Computed values

1. interstitial H near the interface of amorphous Al2O3 on ZnO(11-20), 2.3 Å into the ZnO from interface 1, bonded to 1 O at charge +1, bonded to 2 Zn at charge -1: TASK (remark: one site in one model; shallow levels aren't counted) sole stable charge state within the ZnO band gap 1 e